Relaxed structures from a DFT study of Mo on Si's site at the C core of the basal 90° Shockley partial in SiC (P63mc)

They can include metastable forms and reference structures, such as a clean host or a free molecule. Learned potentials proposed many of the starting structures, and made any amorphous part.

The defect in the dipole's cell (C448MoSi447, charge +2), relaxed in r2SCAN:
896
Lattice="19.5304 -20.1947 -1.4829 17.7455 20.1947 1.5496 0 0 12.3107" pbc="T T T"
C 7.034 -2.956 -0.063
Si 5.343 -2.251 -0.086
C 19.104 -17.97 -0.031
Si 20.897 -17.343 -0.029
C 20.983 -15.451 -0.007
C 15.689 -15.426 -0.013
Si 17.461 -14.803 -0.006
Si 22.771 -14.822 0.001
C 17.499 -12.909 0.015
C 22.814 -12.92 0.025
Si 15.736 -12.28 0.015
Si 21.039 -12.285 0.023
Si 26.384 -12.305 0.046
C 10.429 -10.418 0.024
C 15.737 -10.4 0.033
C 21.052 -10.391 0.041
Si 13.965 -9.787 0.033
Si 19.272 -9.762 0.041
C 8.649 -7.954 0.008
Si 10.423 -7.372 0.036
C 31.814 -5.316 0.029
Si 6.941 -4.851 -0.023
Si 28.18 -4.573 0.037
C 33.738 -2.811 -0.004
C 28.169 -2.601 0.002
Si 31.968 -2.15 -0.021
C 26.398 -10.393 0.052
Si 24.617 -9.743 0.05
C 13.943 -7.905 0.05
C 19.251 -7.865 0.059
C 24.615 -7.829 0.065
C 29.973 -7.823 0.052
Si 15.7 -7.268 0.058
Si 21.023 -7.231 0.065
Si 26.399 -7.174 0.066
C 10.417 -5.516 0.057
C 15.648 -5.382 0.08
C 20.968 -5.339 0.086
C 26.383 -5.255 0.081
Si 12.153 -4.848 0.076
Si 17.398 -4.733 0.087
Si 22.738 -4.692 0.094
C 12.104 -2.954 0.113
C 17.28 -2.839 0.109
C 22.619 -2.799 0.124
Si 10.347 -2.498 0.116
Si 15.492 -2.229 0.114
Si 20.794 -2.188 0.117
Si 26.225 -2.075 0.132
C 15.26 -0.34 0.139
C 20.573 -0.305 0.136
Si 18.77 0.322 0.124
Si 13.448 0.272 0.165
Si 24.046 0.369 0.194
C 25.84 -0.22 0.3
C 9.955 -0.634 0.38
C 8.418 -0.532 1.177
C 29.621 -0.195 1.303
C 2.941 -0.317 1.42
Si 4.758 0.302 1.378
Si 31.412 0.385 1.426
C 4.938 2.188 1.439
Si 6.761 2.784 1.445
Si 18.243 -17.333 1.51
C 23.655 -15.469 1.536
C 18.328 -15.442 1.53
Si 14.832 -14.78 1.53
Si 20.107 -14.811 1.536
Si 7.766 -7.36 1.541
C 7.783 -5.497 1.527
C 4.445 -2.872 1.459
C 31 -2.758 1.531
Si 7.909 -2.4 1.471
Si 2.714 -2.214 1.459
Si 34.67 -2.185 1.528
Si 29.209 -2.051 1.501
C 34.883 -0.292 1.491
Si 36.684 0.333 1.505
C 31.586 2.274 1.499
Si 33.359 2.88 1.514
Si 28.165 3.019 1.526
C 6.818 4.681 1.498
C 28.178 4.867 1.541
Si 29.948 5.448 1.54
C 12.206 9.78 1.55
Si 10.429 10.444 1.543
C 15.801 12.31 1.531
C 21.102 12.286 1.537
Si 17.585 12.932 1.53
Si 22.873 12.886 1.539
Si 12.242 12.977 1.529
C 17.647 14.825 1.51
C 22.916 14.771 1.519
Si 14.1 15.486 1.505
Si 19.436 15.451 1.506
C 19.561 17.35 1.478
Si 17.812 17.996 1.476
C 14.857 -12.896 1.551
C 20.151 -12.913 1.557
C 25.487 -12.942 1.578
Si 13.091 -12.277 1.552
Si 18.382 -12.284 1.557
Si 23.708 -12.29 1.569
C 13.088 -10.409 1.568
C 18.389 -10.396 1.576
C 23.725 -10.388 1.585
Si 11.314 -9.815 1.567
Si 16.614 -9.77 1.576
Si 21.941 -9.753 1.584
Si 27.29 -9.741 1.595
C 11.303 -7.949 1.578
C 16.589 -7.878 1.595
C 21.928 -7.85 1.601
C 27.296 -7.817 1.602
Si 13.058 -7.312 1.592
Si 18.354 -7.246 1.601
Si 23.707 -7.208 1.607
Si 29.08 -7.167 1.59
C 13.023 -5.432 1.617
C 18.295 -5.357 1.623
C 23.665 -5.31 1.627
C 29.093 -5.235 1.577
Si 9.546 -4.945 1.598
Si 14.763 -4.769 1.623
Si 20.056 -4.715 1.629
Si 30.925 -4.658 1.564
Si 25.445 -4.644 1.631
C 9.571 -3.102 1.648
C 10.451 2.164 1.602
C 15.935 2.199 1.643
C 21.247 2.229 1.643
C 26.429 2.389 1.638
Si 12.343 2.787 1.629
Si 17.705 2.838 1.635
Si 22.987 2.876 1.644
C 12.228 4.673 1.596
C 17.612 4.725 1.608
C 22.919 4.76 1.61
Si 8.617 5.307 1.553
Si 14.028 5.337 1.598
Si 19.38 5.365 1.606
Si 24.663 5.429 1.596
C 8.634 7.226 1.553
C 13.989 7.239 1.576
C 19.338 7.257 1.583
C 24.642 7.3 1.578
C 29.954 7.318 1.56
Si 12.204 7.872 1.567
Si 17.559 7.881 1.578
Si 22.868 7.892 1.58
Si 28.179 7.916 1.563
C 17.55 9.771 1.558
C 22.856 9.766 1.564
Si 15.777 10.409 1.551
Si 21.089 10.396 1.558
Si 26.397 10.374 1.567
C 14.66 -2.875 1.651
C 19.932 -2.822 1.652
C 25.35 -2.745 1.668
Si 12.888 -2.301 1.665
Si 18.128 -2.205 1.651
Si 23.487 -2.157 1.667
C 12.562 -0.422 1.711
C 17.913 -0.319 1.665
C 23.216 -0.279 1.719
Si 16.106 0.307 1.671
Si 21.418 0.338 1.679
Si 26.622 0.544 1.882
Mo 10.556 0.218 1.981
Si 7.436 0.229 2.821
Si 28.833 0.547 2.807
C 5.613 -0.358 2.898
C 19.104 -17.971 3.047
Si 20.896 -17.344 3.049
C 7.017 -2.981 3.006
Si 5.33 -2.261 2.989
C 32.239 -0.264 2.979
Si 2.071 0.323 2.967
Si 34.037 0.348 3.025
C 7.664 2.11 2.987
C 2.24 2.213 2.988
C 29.008 2.393 3.043
Si 4.046 2.833 2.986
Si 30.767 2.941 3.046
Si 5.922 5.342 3.039
C 14.978 14.841 3.047
Si 22.07 15.42 3.048
Si 16.779 15.465 3.044
C 16.899 17.363 3.019
C 20.983 -15.451 3.071
C 15.689 -15.426 3.065
Si 17.461 -14.803 3.072
Si 22.771 -14.822 3.079
C 17.499 -12.91 3.092
C 22.814 -12.92 3.103
Si 15.736 -12.28 3.093
Si 21.039 -12.285 3.101
Si 26.384 -12.306 3.125
C 10.428 -10.418 3.102
C 15.737 -10.399 3.111
C 21.052 -10.391 3.119
C 26.398 -10.394 3.13
Si 13.964 -9.786 3.111
Si 19.272 -9.762 3.119
Si 24.617 -9.744 3.128
C 8.648 -7.953 3.087
C 13.943 -7.905 3.129
C 19.251 -7.865 3.137
C 24.616 -7.829 3.142
C 29.973 -7.823 3.129
Si 10.421 -7.37 3.117
Si 15.7 -7.267 3.137
Si 21.023 -7.231 3.143
Si 26.399 -7.174 3.144
C 10.414 -5.511 3.14
C 31.814 -5.316 3.106
Si 6.934 -4.864 3.052
Si 28.18 -4.573 3.114
C 33.738 -2.811 3.073
C 28.169 -2.601 3.079
Si 31.968 -2.15 3.057
C 34.206 2.238 3.051
C 9.52 4.641 3.115
C 14.931 4.706 3.144
C 20.273 4.737 3.149
C 25.544 4.831 3.136
C 30.812 4.815 3.073
Si 11.32 5.307 3.132
Si 16.711 5.354 3.142
Si 22.03 5.381 3.145
Si 27.3 5.464 3.091
C 11.309 7.221 3.107
C 16.669 7.251 3.119
C 21.994 7.267 3.122
C 27.294 7.325 3.1
Si 9.529 7.875 3.093
Si 14.885 7.876 3.114
Si 20.219 7.883 3.119
Si 25.519 7.909 3.113
C 9.536 9.791 3.083
C 14.881 9.772 3.093
C 20.207 9.768 3.099
C 25.511 9.772 3.108
Si 13.105 10.42 3.087
Si 18.438 10.404 3.093
Si 23.737 10.382 3.101
C 13.127 12.329 3.07
C 18.459 12.3 3.072
C 23.74 12.259 3.083
Si 14.921 12.946 3.067
Si 20.234 12.917 3.072
C 20.293 14.809 3.05
C 15.646 -5.38 3.161
C 20.968 -5.339 3.164
C 26.384 -5.255 3.158
Si 12.145 -4.837 3.16
Si 17.396 -4.733 3.165
Si 22.738 -4.692 3.172
C 12.083 -2.938 3.202
C 17.274 -2.837 3.187
C 22.619 -2.799 3.201
Si 10.317 -2.459 3.218
Si 15.483 -2.23 3.194
Si 20.794 -2.188 3.194
Si 26.225 -2.075 3.209
C 15.229 -0.341 3.212
C 20.572 -0.304 3.213
Si 18.769 0.322 3.201
C 13.232 2.164 3.186
C 18.602 2.214 3.178
C 23.865 2.26 3.189
Si 9.497 2.733 3.164
Si 15.025 2.819 3.175
Si 20.358 2.851 3.177
Si 25.569 2.969 3.175
Si 13.4 0.272 3.268
Si 24.046 0.369 3.271
C 25.84 -0.22 3.378
C 9.704 -0.587 3.645
C 8.255 -0.59 4.239
C 29.621 -0.195 4.381
C 4.44 -2.876 4.537
Si 2.71 -2.216 4.537
C 2.929 -0.319 4.5
Si 4.739 0.298 4.469
Si 31.412 0.385 4.504
C 4.928 2.185 4.521
Si 6.751 2.782 4.539
C 18.011 19.891 4.526
Si 18.243 -17.334 4.589
C 23.654 -15.469 4.615
C 18.328 -15.443 4.608
Si 14.832 -14.78 4.607
Si 20.107 -14.811 4.614
C 14.857 -12.896 4.628
C 20.151 -12.914 4.635
Si 13.091 -12.277 4.629
Si 18.382 -12.285 4.635
Si 23.708 -12.29 4.647
C 13.088 -10.409 4.646
Si 11.314 -9.814 4.644
Si 7.767 -7.359 4.62
C 7.781 -5.494 4.607
Si 30.925 -4.658 4.642
C 31 -2.758 4.609
Si 7.862 -2.428 4.554
Si 34.67 -2.186 4.606
Si 29.209 -2.051 4.579
C 34.883 -0.292 4.569
Si 36.683 0.333 4.583
C 31.587 2.273 4.577
Si 33.36 2.88 4.591
Si 28.166 3.019 4.603
C 6.815 4.681 4.577
C 28.178 4.867 4.619
Si 8.616 5.303 4.644
Si 29.948 5.448 4.617
C 8.634 7.224 4.632
C 29.953 7.318 4.637
Si 12.204 7.87 4.646
Si 28.179 7.916 4.641
C 12.206 9.779 4.627
C 17.55 9.771 4.635
C 22.856 9.766 4.642
Si 10.429 10.444 4.621
Si 15.777 10.409 4.629
Si 21.088 10.395 4.635
Si 26.397 10.374 4.645
C 15.801 12.31 4.609
C 21.1 12.284 4.615
Si 17.585 12.931 4.607
Si 22.87 12.882 4.617
Si 12.242 12.977 4.606
C 17.647 14.825 4.587
C 22.911 14.764 4.595
Si 14.1 15.486 4.583
Si 19.435 15.451 4.584
C 19.559 17.35 4.554
Si 17.811 17.995 4.553
C 25.486 -12.942 4.656
C 18.389 -10.396 4.653
C 23.725 -10.388 4.662
Si 16.614 -9.77 4.654
Si 21.941 -9.753 4.662
Si 27.29 -9.742 4.672
C 11.303 -7.948 4.655
C 16.589 -7.878 4.673
C 21.928 -7.85 4.679
C 27.296 -7.817 4.679
Si 13.057 -7.309 4.669
Si 18.354 -7.246 4.679
Si 23.707 -7.208 4.684
Si 29.08 -7.167 4.667
C 13.02 -5.429 4.695
C 18.295 -5.357 4.7
C 23.665 -5.31 4.704
C 29.093 -5.234 4.655
Si 9.545 -4.933 4.683
Si 14.756 -4.761 4.703
Si 20.055 -4.715 4.706
Si 25.446 -4.644 4.708
C 9.553 -3.084 4.746
C 14.647 -2.862 4.731
C 19.931 -2.821 4.729
C 25.35 -2.745 4.745
Si 18.126 -2.204 4.727
Si 23.487 -2.157 4.745
C 17.907 -0.318 4.737
Si 16.097 0.307 4.748
C 10.499 2.091 4.714
C 15.931 2.199 4.718
C 21.247 2.229 4.72
C 26.429 2.389 4.716
Si 12.305 2.781 4.72
Si 17.702 2.837 4.712
Si 22.987 2.876 4.721
C 12.233 4.673 4.676
C 17.611 4.724 4.685
C 22.919 4.76 4.687
Si 14.023 5.336 4.678
Si 19.38 5.365 4.683
Si 24.663 5.429 4.674
C 13.99 7.239 4.654
C 19.337 7.257 4.66
C 24.642 7.3 4.656
Si 17.559 7.88 4.655
Si 22.868 7.892 4.658
Si 12.867 -2.273 4.756
C 12.538 -0.383 4.832
C 23.216 -0.279 4.796
Si 21.418 0.338 4.755
Si 10.691 0.206 5.021
Si 26.622 0.544 4.959
Si 7.443 0.211 5.873
Si 28.833 0.547 5.885
C 5.605 -0.363 5.977
Si 2.068 0.322 6.049
C 19.104 -17.971 6.126
Si 20.896 -17.344 6.129
C 20.982 -15.452 6.15
C 15.689 -15.426 6.143
Si 17.461 -14.803 6.149
Si 6.929 -4.868 6.136
C 7.001 -2.993 6.096
Si 5.322 -2.261 6.071
Si 31.969 -2.15 6.134
C 32.239 -0.264 6.057
Si 34.037 0.348 6.103
C 7.673 2.104 6.055
C 2.238 2.213 6.068
C 34.206 2.238 6.129
C 29.008 2.393 6.121
Si 4.043 2.832 6.068
Si 30.767 2.941 6.123
Si 5.921 5.342 6.118
C 13.127 12.329 6.148
C 18.458 12.299 6.15
Si 14.92 12.946 6.144
Si 20.233 12.916 6.15
C 14.978 14.841 6.125
C 20.29 14.807 6.128
Si 22.068 15.416 6.127
Si 16.779 15.465 6.122
C 16.899 17.363 6.097
Si 22.77 -14.823 6.157
C 17.499 -12.91 6.17
C 22.814 -12.92 6.181
Si 15.736 -12.28 6.17
Si 21.039 -12.285 6.178
Si 26.386 -12.307 6.202
C 10.428 -10.418 6.18
C 15.737 -10.399 6.188
C 21.052 -10.391 6.196
C 26.399 -10.394 6.208
Si 13.964 -9.786 6.188
Si 19.272 -9.761 6.196
Si 24.618 -9.744 6.205
C 8.648 -7.953 6.165
C 13.943 -7.904 6.205
C 19.251 -7.865 6.214
C 24.616 -7.829 6.22
C 29.973 -7.823 6.207
Si 10.421 -7.367 6.194
Si 15.699 -7.265 6.214
Si 21.023 -7.231 6.221
Si 26.399 -7.174 6.222
C 10.414 -5.511 6.217
C 15.646 -5.378 6.236
C 20.968 -5.339 6.241
C 26.384 -5.255 6.236
C 31.814 -5.316 6.184
Si 12.143 -4.83 6.239
Si 17.395 -4.732 6.242
Si 22.738 -4.692 6.249
Si 28.18 -4.573 6.192
C 33.739 -2.811 6.151
C 28.169 -2.601 6.157
Si 9.529 2.703 6.222
C 9.523 4.628 6.193
C 14.933 4.709 6.221
C 20.273 4.737 6.227
C 25.544 4.831 6.214
C 30.812 4.815 6.151
Si 11.319 5.304 6.208
Si 16.711 5.355 6.219
Si 22.03 5.381 6.222
Si 27.3 5.463 6.169
C 11.309 7.221 6.186
C 16.67 7.251 6.197
C 21.994 7.267 6.2
C 27.294 7.325 6.178
Si 9.53 7.874 6.172
Si 14.886 7.876 6.191
Si 20.219 7.882 6.196
Si 25.519 7.909 6.191
C 9.536 9.791 6.16
C 14.882 9.773 6.17
C 20.207 9.767 6.177
C 25.511 9.772 6.185
Si 13.106 10.42 6.164
Si 18.438 10.403 6.171
Si 23.737 10.382 6.179
C 23.74 12.259 6.161
C 12.083 -2.939 6.283
C 17.275 -2.837 6.264
C 22.619 -2.799 6.278
Si 10.325 -2.416 6.318
Si 15.484 -2.224 6.272
Si 20.794 -2.188 6.271
Si 26.225 -2.075 6.287
C 15.243 -0.337 6.294
C 20.571 -0.304 6.288
Si 13.423 0.278 6.343
Si 18.767 0.322 6.276
Si 24.046 0.369 6.349
C 13.238 2.169 6.265
C 18.601 2.214 6.254
C 23.865 2.26 6.267
Si 15.021 2.82 6.253
Si 20.357 2.851 6.254
Si 25.569 2.969 6.252
C 25.84 -0.22 6.455
C 9.885 -0.579 6.626
C 8.316 -0.564 7.268
C 29.621 -0.195 7.459
Si 4.747 0.296 7.543
C 4.437 -2.877 7.619
Si 7.889 -2.4 7.611
Si 2.71 -2.215 7.618
C 2.932 -0.318 7.58
C 34.884 -0.292 7.648
Si 31.412 0.385 7.582
C 4.934 2.185 7.596
Si 6.765 2.777 7.605
C 19.558 17.349 7.633
Si 17.81 17.995 7.632
C 18.009 19.891 7.605
Si 18.243 -17.333 7.666
C 23.655 -15.47 7.692
C 18.328 -15.442 7.686
Si 14.832 -14.78 7.685
Si 20.107 -14.811 7.691
C 14.857 -12.897 7.706
C 20.151 -12.913 7.713
C 25.486 -12.941 7.733
Si 13.091 -12.277 7.707
Si 18.382 -12.284 7.713
Si 23.708 -12.29 7.724
C 13.088 -10.409 7.723
C 18.389 -10.395 7.731
C 23.725 -10.387 7.74
Si 11.314 -9.814 7.721
Si 16.614 -9.769 7.731
Si 21.941 -9.753 7.739
Si 27.29 -9.741 7.75
C 11.304 -7.95 7.731
C 16.59 -7.878 7.749
Si 7.766 -7.359 7.699
Si 13.057 -7.308 7.746
Si 29.08 -7.166 7.745
C 7.781 -5.498 7.685
C 29.093 -5.234 7.733
Si 30.925 -4.658 7.72
C 31 -2.758 7.686
Si 34.671 -2.186 7.684
Si 29.209 -2.051 7.656
Si 36.685 0.333 7.663
C 31.586 2.274 7.655
Si 33.359 2.88 7.669
Si 28.165 3.019 7.681
C 6.817 4.68 7.653
C 28.178 4.867 7.697
Si 8.62 5.297 7.714
Si 29.948 5.448 7.695
C 8.635 7.223 7.708
C 13.991 7.24 7.732
C 19.338 7.257 7.738
C 24.642 7.3 7.734
C 29.953 7.318 7.715
Si 12.205 7.87 7.722
Si 17.559 7.881 7.733
Si 22.868 7.892 7.735
Si 28.179 7.916 7.718
C 12.206 9.78 7.705
C 17.55 9.771 7.713
C 22.856 9.766 7.72
Si 10.43 10.445 7.698
Si 15.777 10.409 7.706
Si 21.088 10.394 7.713
Si 26.397 10.374 7.723
C 15.8 12.31 7.687
C 21.099 12.282 7.693
Si 17.584 12.931 7.685
Si 22.869 12.88 7.695
Si 12.243 12.978 7.684
C 17.646 14.825 7.665
C 22.906 14.76 7.674
Si 14.1 15.486 7.661
Si 19.434 15.45 7.662
C 21.928 -7.85 7.756
C 27.296 -7.816 7.757
Si 18.354 -7.246 7.756
Si 23.707 -7.207 7.762
C 13.023 -5.43 7.771
C 18.296 -5.357 7.777
C 23.665 -5.309 7.782
Si 9.543 -4.929 7.757
Si 14.758 -4.76 7.779
Si 20.056 -4.715 7.784
Si 25.446 -4.644 7.786
C 9.558 -3.094 7.82
C 14.654 -2.863 7.809
C 19.933 -2.822 7.806
C 25.35 -2.745 7.823
Si 12.877 -2.268 7.828
Si 18.129 -2.204 7.804
Si 23.487 -2.157 7.822
C 17.916 -0.318 7.815
Si 16.11 0.308 7.823
Si 21.417 0.338 7.832
C 10.508 2.085 7.798
C 15.935 2.2 7.795
C 21.246 2.229 7.798
C 26.429 2.389 7.793
Si 12.306 2.777 7.795
Si 17.703 2.838 7.789
Si 22.986 2.876 7.799
C 12.235 4.674 7.754
C 17.613 4.725 7.763
C 22.919 4.76 7.765
Si 14.023 5.337 7.754
Si 19.38 5.365 7.761
Si 24.663 5.429 7.751
C 12.577 -0.381 7.908
C 23.216 -0.279 7.873
Si 10.715 0.19 8.048
Si 26.622 0.544 8.037
Si 7.491 0.213 8.925
C 5.631 -0.358 9.047
Si 28.833 0.547 8.962
Si 5.333 -2.254 9.143
C 32.239 -0.264 9.135
Si 2.076 0.322 9.129
C 7.684 2.108 9.13
C 2.242 2.213 9.146
Si 4.048 2.831 9.142
C 19.104 -17.97 9.203
Si 20.897 -17.343 9.205
C 20.983 -15.451 9.227
C 15.689 -15.426 9.22
Si 17.461 -14.803 9.227
Si 22.771 -14.822 9.234
C 17.499 -12.909 9.248
Si 15.736 -12.28 9.248
C 8.649 -7.954 9.243
Si 6.934 -4.857 9.208
C 7.016 -2.975 9.164
C 33.738 -2.811 9.229
C 28.169 -2.601 9.235
Si 31.968 -2.15 9.212
Si 34.037 0.349 9.181
C 34.206 2.238 9.206
C 29.008 2.393 9.198
Si 30.767 2.941 9.201
C 30.812 4.815 9.229
Si 5.922 5.342 9.191
Si 27.3 5.463 9.246
Si 9.53 7.877 9.246
C 9.537 9.793 9.237
C 14.882 9.773 9.248
Si 13.106 10.421 9.241
Si 18.438 10.403 9.248
C 13.127 12.33 9.225
C 18.458 12.299 9.228
C 23.739 12.258 9.239
Si 14.921 12.946 9.222
Si 20.233 12.916 9.227
C 14.978 14.841 9.203
C 20.29 14.807 9.206
Si 22.067 15.418 9.205
Si 16.779 15.465 9.2
C 16.9 17.363 9.176
C 22.814 -12.92 9.258
Si 21.039 -12.285 9.256
Si 26.384 -12.303 9.278
C 10.428 -10.418 9.257
C 15.737 -10.4 9.266
C 21.052 -10.391 9.274
C 26.398 -10.392 9.285
Si 13.965 -9.787 9.265
Si 19.272 -9.761 9.274
Si 24.617 -9.743 9.283
C 13.944 -7.906 9.282
C 19.251 -7.865 9.292
C 24.615 -7.828 9.298
C 29.973 -7.823 9.285
Si 10.423 -7.37 9.269
Si 15.7 -7.266 9.29
Si 21.023 -7.231 9.298
Si 26.399 -7.174 9.299
C 10.417 -5.516 9.291
C 15.648 -5.38 9.313
C 20.968 -5.339 9.319
C 26.383 -5.255 9.314
C 31.814 -5.316 9.262
Si 12.145 -4.833 9.311
Si 17.397 -4.732 9.319
Si 22.738 -4.692 9.327
Si 28.18 -4.573 9.27
C 17.281 -2.838 9.341
Si 15.493 -2.225 9.346
Si 20.795 -2.188 9.349
C 13.246 2.171 9.344
C 18.603 2.214 9.332
C 23.865 2.259 9.344
Si 9.536 2.705 9.28
Si 15.026 2.823 9.329
Si 20.358 2.851 9.331
Si 25.569 2.969 9.33
C 9.526 4.631 9.269
C 14.935 4.711 9.299
C 20.274 4.737 9.304
C 25.544 4.831 9.291
Si 11.32 5.306 9.281
Si 16.713 5.356 9.297
Si 22.03 5.381 9.3
C 11.309 7.223 9.263
C 16.671 7.252 9.275
C 21.994 7.267 9.278
C 27.294 7.325 9.256
Si 14.887 7.877 9.267
Si 20.22 7.883 9.274
Si 25.519 7.909 9.269
C 20.207 9.767 9.255
C 25.51 9.772 9.263
Si 23.737 10.382 9.256
C 12.09 -2.942 9.355
C 22.619 -2.799 9.356
Si 10.331 -2.42 9.377
Si 26.225 -2.075 9.365
C 15.261 -0.337 9.371
C 20.573 -0.305 9.367
Si 13.45 0.28 9.405
Si 18.771 0.322 9.354
Si 24.045 0.369 9.426
C 25.84 -0.22 9.533
C 9.91 -0.582 9.682
C 8.335 -0.55 10.356
C 29.621 -0.195 10.536
Si 4.777 0.297 10.617
Si 18.243 -17.333 10.743
C 4.449 -2.871 10.697
Si 7.897 -2.389 10.683
Si 2.718 -2.214 10.696
Si 29.209 -2.051 10.734
C 2.951 -0.317 10.661
C 34.883 -0.292 10.725
Si 36.684 0.334 10.739
Si 31.412 0.385 10.659
C 4.941 2.186 10.674
C 31.586 2.274 10.732
Si 6.766 2.782 10.671
Si 33.359 2.88 10.747
C 6.818 4.683 10.728
C 17.647 14.825 10.743
Si 14.1 15.486 10.738
Si 19.435 15.451 10.741
C 19.56 17.35 10.714
Si 17.812 17.995 10.711
C 18.014 19.891 10.686
C 23.656 -15.469 10.769
C 18.328 -15.442 10.763
Si 14.832 -14.78 10.763
Si 20.107 -14.811 10.769
C 14.857 -12.896 10.783
C 20.151 -12.913 10.79
C 25.488 -12.941 10.811
Si 13.092 -12.277 10.784
Si 18.382 -12.284 10.79
Si 23.709 -12.29 10.802
C 13.089 -10.409 10.801
C 18.389 -10.396 10.809
C 23.725 -10.387 10.817
Si 11.314 -9.815 10.799
Si 16.615 -9.77 10.809
Si 21.941 -9.753 10.817
Si 27.29 -9.741 10.827
C 11.304 -7.951 10.809
C 16.59 -7.879 10.827
C 21.928 -7.85 10.834
C 27.296 -7.816 10.835
Si 7.765 -7.358 10.775
Si 13.059 -7.312 10.822
Si 18.354 -7.246 10.834
Si 23.706 -7.207 10.84
Si 29.08 -7.167 10.823
C 7.78 -5.494 10.761
C 13.026 -5.434 10.845
C 29.093 -5.234 10.81
Si 9.544 -4.941 10.826
Si 30.925 -4.658 10.797
C 31 -2.758 10.764
Si 34.67 -2.185 10.762
Si 28.165 3.019 10.759
C 12.237 4.677 10.831
C 17.613 4.725 10.841
C 22.919 4.76 10.843
C 28.178 4.867 10.774
Si 8.617 5.312 10.779
Si 14.026 5.339 10.83
Si 19.381 5.365 10.839
Si 24.663 5.429 10.829
Si 29.948 5.448 10.773
C 8.633 7.231 10.783
C 13.991 7.241 10.809
C 19.338 7.258 10.816
C 24.642 7.3 10.811
C 29.954 7.318 10.793
Si 12.206 7.872 10.799
Si 17.559 7.881 10.811
Si 22.868 7.892 10.813
Si 28.179 7.916 10.796
C 12.206 9.781 10.782
C 17.55 9.771 10.791
C 22.856 9.766 10.798
Si 10.43 10.445 10.776
Si 15.777 10.409 10.784
Si 21.088 10.395 10.791
Si 26.397 10.374 10.801
C 15.801 12.31 10.765
C 21.1 12.284 10.77
Si 17.585 12.932 10.763
Si 22.871 12.884 10.772
Si 12.243 12.978 10.762
C 22.911 14.765 10.752
C 18.296 -5.357 10.854
C 23.665 -5.309 10.86
Si 14.762 -4.764 10.855
Si 20.056 -4.716 10.862
Si 25.445 -4.644 10.864
C 9.56 -3.105 10.88
C 14.661 -2.866 10.883
C 19.935 -2.822 10.885
C 25.35 -2.745 10.901
Si 12.888 -2.277 10.892
Si 18.131 -2.205 10.882
Si 23.487 -2.157 10.9
C 17.92 -0.318 10.896
Si 16.116 0.308 10.901
Si 21.417 0.338 10.911
C 10.516 2.087 10.877
C 15.938 2.2 10.874
C 21.246 2.229 10.876
C 26.429 2.389 10.871
Si 12.316 2.785 10.867
Si 17.706 2.838 10.867
Si 22.986 2.876 10.877
C 12.602 -0.385 10.969
C 23.216 -0.279 10.952
Si 10.781 0.2 11.056
Si 26.622 0.543 11.115
Si 7.536 0.235 12.009
Si 28.833 0.547 12.04
C 5.667 -0.354 12.14
C 32.239 -0.263 12.212
Si 2.075 0.324 12.201
C 7.689 2.122 12.209
C 2.242 2.214 12.222
Si 4.048 2.833 12.217
Si 34.036 0.349 12.258
C 34.206 2.238 12.284
C 29.008 2.393 12.276
Si 9.513 2.757 12.315
Si 30.766 2.941 12.279
C 9.521 4.656 12.333
C 30.812 4.815 12.306
Si 5.923 5.342 12.268
Si 27.3 5.463 12.324
C 11.31 7.226 12.34
C 27.294 7.325 12.333
Si 9.529 7.877 12.324
Si 14.886 7.876 12.345
Si 25.519 7.909 12.346
C 9.536 9.793 12.315
C 14.882 9.773 12.326
C 20.207 9.768 12.333
C 25.51 9.772 12.341
Si 13.105 10.421 12.319
Si 18.439 10.404 12.326
Si 23.737 10.382 12.334
C 13.127 12.33 12.303
C 18.459 12.3 12.306
C 23.739 12.259 12.316
Si 14.921 12.946 12.3
Si 20.235 12.918 12.305
C 14.978 14.841 12.281
C 20.294 14.809 12.284
Si 22.072 15.422 12.282
Si 16.779 15.465 12.278
C 16.899 17.363 12.254
C 13.248 2.165 12.42
C 18.603 2.214 12.411
C 23.865 2.26 12.422
Si 15.033 2.821 12.407
Si 20.358 2.851 12.41
Si 25.569 2.969 12.408
C 14.934 4.709 12.376
C 20.274 4.737 12.382
C 25.544 4.831 12.369
Si 11.32 5.314 12.353
Si 16.713 5.356 12.374
Si 22.03 5.381 12.378
C 16.67 7.252 12.353
C 21.994 7.267 12.356
Si 20.22 7.883 12.352
C 18.014 19.892 13.76
